DFT results

half-Heusler NiTbSb, free holes by HSE06 → S at carrier concentration 1e+18 cm⁻³ and T = 900 K 73 μV/K, S at carrier concentration 1e+19 cm⁻³ and T = 900 K 208 μV/K, S at carrier concentration 1e+20 cm⁻³ and T = 900 K 203 μV/K, S at carrier concentration 1e+21 cm⁻³ and T = 900 K 72 μV/K
HoAuSn [F-43m], holes by HSE06 → S at carrier concentration 1e+18 cm⁻³ and T = 900 K -2 μV/K, S at carrier concentration 1e+19 cm⁻³ and T = 900 K 28 μV/K, S at carrier concentration 1e+20 cm⁻³ and T = 900 K 171 μV/K, S at carrier concentration 1e+21 cm⁻³ and T = 900 K 80 μV/K
copper aluminum hafnium sulfide CuAlHfS4 [Imma], electron transport by r2SCAN+SOC (remark: The undoped crystal's own electrons and holes change the coefficient by 10 μV/K or more up to 10¹⁸ per cm³ at 600 K and up to 10¹⁹ at 900 K, and the second set's often at heavier doping and lower temperature too. Those values hang on the gap, and on giving electrons and holes the same relaxation time. r2SCAN usually makes a gap too narrow. HSE06 gives these bands a gap of 1.08 eV) → S at carrier concentration 1e+18 cm⁻³ and T = 900 K -95 μV/K, S at carrier concentration 1e+19 cm⁻³ and T = 900 K -192 μV/K, S at carrier concentration 1e+20 cm⁻³ and T = 900 K -152 μV/K
ordered BaZr0.75Ti0.25O3 [I4mm], electron transport by HSE06+SOC → S at carrier concentration 1e+18 cm⁻³ and T = 900 K -724 μV/K, S at carrier concentration 1e+19 cm⁻³ and T = 900 K -526 μV/K, S at carrier concentration 1e+20 cm⁻³ and T = 900 K -330 μV/K, S at carrier concentration 1e+21 cm⁻³ and T = 900 K -150 μV/K
Zn(N3)2 [P21/c], holes by HSE06+SOC → S at carrier concentration 1e+18 cm⁻³ and T = 900 K 806 μV/K, S at carrier concentration 1e+19 cm⁻³ and T = 900 K 608 μV/K, S at carrier concentration 1e+20 cm⁻³ and T = 900 K 410 μV/K, S at carrier concentration 1e+21 cm⁻³ and T = 900 K 217 μV/K
sodium gold selenide NaAuSe2 [P21/c], electron transport by HSE06+SOC → S at carrier concentration 1e+18 cm⁻³ and T = 900 K -748 μV/K, S at carrier concentration 1e+19 cm⁻³ and T = 900 K -550 μV/K, S at carrier concentration 1e+20 cm⁻³ and T = 900 K -352 μV/K, S at carrier concentration 1e+21 cm⁻³ and T = 900 K -155 μV/K
SnK2As2S6 [P-3], electron transport by HSE06+SOC → S at carrier concentration 1e+18 cm⁻³ and T = 900 K -554 μV/K, S at carrier concentration 1e+19 cm⁻³ and T = 900 K -357 μV/K, S at carrier concentration 1e+20 cm⁻³ and T = 900 K -175 μV/K, S at carrier concentration 1e+21 cm⁻³ and T = 900 K -45 μV/K
CuAg2SbS4 [I-42m], electron transport by HSE06+SOC → S at carrier concentration 1e+18 cm⁻³ and T = 900 K -341 μV/K, S at carrier concentration 1e+19 cm⁻³ and T = 900 K -284 μV/K, S at carrier concentration 1e+20 cm⁻³ and T = 900 K -166 μV/K
Ba3As2P [P-62m], electrons by r2SCAN+SOC (remark: The undoped crystal's own electrons and holes change the coefficient by 10 μV/K or more up to 10¹⁸ per cm³ at 600 K and up to 10¹⁹ at 900 K, and the second set's often at heavier doping and lower temperature too. Those values hang on the gap, and on giving electrons and holes the same relaxation time. r2SCAN usually makes a gap too narrow. HSE06 gives these bands a gap of 0.91 eV) → S at carrier concentration 1e+18 cm⁻³ and T = 900 K -369 μV/K, S at carrier concentration 1e+19 cm⁻³ and T = 900 K -348 μV/K, S at carrier concentration 1e+20 cm⁻³ and T = 900 K -193 μV/K, S at carrier concentration 1e+21 cm⁻³ and T = 900 K -72 μV/K
2H-SnS2, electron transport by HSE06+SOC → S at carrier concentration 1e+18 cm⁻³ and T = 900 K -704 μV/K, S at carrier concentration 1e+19 cm⁻³ and T = 900 K -506 μV/K, S at carrier concentration 1e+20 cm⁻³ and T = 900 K -310 μV/K, S at carrier concentration 1e+21 cm⁻³ and T = 900 K -128 μV/K
Bi12SiO20 [I23], holes by r2SCAN+SOC → S at carrier concentration 1e+18 cm⁻³ and T = 900 K 769 μV/K, S at carrier concentration 1e+19 cm⁻³ and T = 900 K 570 μV/K, S at carrier concentration 1e+20 cm⁻³ and T = 900 K 373 μV/K, S at carrier concentration 1e+21 cm⁻³ and T = 900 K 179 μV/K
Ba3Sc2O5F2 [I4/mmm], holes by r2SCAN+SOC → S at carrier concentration 1e+18 cm⁻³ and T = 900 K 774 μV/K, S at carrier concentration 1e+19 cm⁻³ and T = 900 K 576 μV/K, S at carrier concentration 1e+20 cm⁻³ and T = 900 K 378 μV/K, S at carrier concentration 1e+21 cm⁻³ and T = 900 K 193 μV/K